Crystal  Symmetry  Functional  Mean distance between the barium site and the 6 closest atoms [Å]
SnBaSb2O8  C2/m  r2SCAN meta-GGA  2.791